First-principles data

Al₃O₇P (R3m)
functional: PET-OMat-S (machine-learned potential)
cell volume per atom: 10.4 Å^3/atom